DFT results

According to HSE06+D3(BJ), Sc replacing Ti (Sc(Ti)) (next to 3 S and 3 Se) in Ti2Pt3S5Se5 (space group No. 1) (1-in-4 replacement) has a calculated largest E_g near the Fermi energy of 0.626 eV and a calculated gap between the highest occupied and lowest unoccupied levels of 0.000 eV. At the BEEF-vdW level, Ga replacing Li (Ga(Li)) in Li2BaMg2Si2 (space group No. 166) (1-in-14 replacement) shows a density of states within about 0.4 eV of the Fermi energy of 0.161 states/eV per atom.